Formula; Space group; Case; Functional; Mean width of the phonons, as a share of their frequency, in HSE06 at 300 K [%]; Share of the lattice thermal conductivity that is tunnelling between modes at 300 K by the Boltzmann equation in HSE06 [%]
NiGeO3; C2/m, #12; temperature: 300; Boltzmann equation in the hybrid HSE06; 1.2; 1.19